Simulation summary

crystal & case & functional & remark & result \\
\hline
S substituting for Cu at the (211) twin boundary in θ-CuAl2 & with 1.36 solute atoms per square nanometre & r²SCAN & may include another fault beside the boundary & nearest-neighbour S–Al spacing (minimum) 2.34 angstrom; expansion normal to the boundary relative to the clean boundary 0.13 angstrom \\
Cu adatom on freestanding monolayer 1T-PtSe$_{2}$ & - & dielectric-dependent range-separated hybrid r2SCAN & such values missed their lab check & transition level ε(0/1+) measured from the VBM 1.24 eV; transition level ε(0/1+) measured down from the CBM 1.24 eV; vacuum-referenced (+1/0) charge transition level -5.21 eV; transition level ε(1-/0) measured from the VBM 1.84 eV; transition level ε(1-/0) measured down from the CBM 0.64 eV; vacuum-referenced (0/-1) charge transition level -4.60 eV \\
clean TiN(100) & reaction RuO4 → RuO3* + O* at a full inhibitor layer of acetylacetone (enol) (bound by Hacac → C5H7O2* + ½ H2; 3.4 per nm²), less one molecule per cell,, 1.78 nm² supercell, gas pressure 10 Pa & transition-state theory on rev-vdW-DF2//r2SCAN+rVV10 & not checked against measurements; from a constrained structure, not a true saddle; its electronic state is in doubt; other bonds change too; with estimated vibrations & log10 of the probability of reaction per gas-surface collision at 250 °C 0.0 \\
paratellurite (tellurium dioxide) & Li$_\text{i}$, atoms exchanged with reservoirs of the pure elements & HSE06 & a lower state may be missing; not checked against measurements & formation energy for E$_{F}$ in the middle of the band gap -1.93 eV; favoured charge state with the Fermi energy at the middle of the band gap 1 e; defect formation energy of the +1 charge state for E$_{F}$ at the valence band edge -4.03 eV \\
β-Si$_{3}$N$_{4}$(0001) substrate with reactive-site densities of 6.0 NH$_{2}$/nm² and 6.0 NH/nm² & reaction N-H* + Si(nPr)(OMe)3 → N-Si(nPr)(OMe)2* + MeOH (first ligand exchange), lateral cell area of 1.50 nm² & HSE06-D3(BJ)//r2SCAN+rVV10 & not checked against measurements & ΔE$_{ads}$ before reaction (negative if bound) -0.82 eV; reaction energy with both reactants and products at infinite separation -0.19 eV; energy of the separated products relative to the separated reactants, at the best site found -0.30 eV; reaction energy to the adsorbed product state, referenced to the separated reactants, before desorption -0.67 eV; energy required to desorb the gaseous product 0.48 eV \\
amorphous Al$_{2}$O$_{3}$ surface bearing 7.2 OH groups per nm² & reaction [C5H7O2]* + Mo(C6H6)2 → [C5H7O2]Mo(C6H6)* + C6H6 at a full inhibitor layer of acetylacetone (enol) (bound by Hacac + OH* → C5H7O2* + H2O; 3.6 per nm²), less one molecule per cell,, slab cell with a surface area of 1.11 nm² & r2SCAN+rVV10 & not checked against measurements; a lower path may exist; a structure isn't fully relaxed; an unconfirmed saddle; one patch of a glass that a learned potential made; the slab has a lower form & transition-state energy relative to the separated reactants 1.77 eV \\
Si(100)-(2×1) with two H per dimer, one on each dimer atom & PCl3 adsorbed, 1.18 nm² supercell, gas pressure 10 Pa & transition-state theory on rev-vdW-DF2//r2SCAN+rVV10 & not checked against measurements & lg θ$_{eq}$ for molecular adsorption at 250 °C, with no reactions considered -9.5 \\
reaction MoO$_{2}$(OH)$_{2}$(g) + e⁻ → MoO$_{2}$(OH)(g) + OH⁺(g) + 2e⁻ & - & ωB97M-V//ωB97X-D3(BJ) & not checked against measurements & E$_{th}$ (thermochemical, 0 K) 17.50 eV \\
amorphous-phase HfO$_{2}$, θ(F) = 6.7 nm⁻² & ligand transfer F* + TiCl4 → Cl* + TiFCl3, which hands Cl to a top Hf atom (originally bonded to 5 F and 1 O), A = 1.19 nm² per surface cell & transition-state theory on rev-vdW-DF2//r2SCAN+rVV10 & r2SCAN+rVV10 missed its lab check on barriers; a higher saddle may lie on the way; a lower path may exist; a more strongly bound state lies off this path; much of the barrier may be the way back from a partly reacted state; one patch of a glass that a learned potential made; the barrier may be largely the molecule's release from another site; the products lie above the transition state; the surface is metastable, as it has a lower form; this method's largest rise lies between other states & log10 of the rate constant (s⁻¹) from the adsorbed state at 150 °C 5.2; log10 of the rate constant (s⁻¹) from the adsorbed state at 250 °C 6.8; log10 of the rate constant (s⁻¹) from the adsorbed state at 350 °C 7.9 \\
antipolar orthorhombic (Pbca) Hf0.5Zr0.5O2 with Lu on 12.5% of the cation sites and compensating vacancies on 3.12% of the O sites & stress-free, one quasi-random Hf14Zr14Lu4O62 cell & HSE06 on r2SCAN+rVV10 geometries & not checked against measurements & calculated band-gap energy (counting any defect levels) 5.34 eV \\
antipolar Pbca Hf$_{0.5}$Zr$_{0.5}$O$_{2}$ co-doped with 6.25% La and 6.25% Sc on the cation sublattice and charge-compensated by 3.12% vacancies on the O sublattice & σ = 0, single SQS configuration, Hf$_{14}$Zr$_{14}$La$_{2}$Sc$_{2}$O$_{62}$ & PBEsol & not checked against measurements & shortest lattice parameter of the pseudocubic cell 5.026 angstrom; intermediate edge length of the pseudocubic cell 5.110 angstrom; longest edge of the pseudocubic cell 5.250 angstrom \\
unsupported (11-20) nanosheet of 10 cation layers taken from the wurtzite polymorph of ZnO (P6_3mc) & H$_{2}$O uptake: 2 per 29 Å² per face & PBEsol on r2SCAN+rVV10 geometries & not checked against measurements & energy with respect to bulk wurtzite (P63mc) and gas-phase H$_{2}$O at 0 K -61.3 meV per cation \\